MgPb2S3 (Immm) | r²SCAN | formation enthalpy: -0.94 eV per atom
Hg2Mg3S2Te3 (Imm2) | BEEF-vdW | formation enthalpy: -0.69 eV per atom
W2IrRh (P4/mmm) | BEEF-vdW | formation enthalpy: -0.20 eV per atom
LaRu2Ga3 (P6/mmm) | HSE | formation enthalpy: -0.52 eV per atom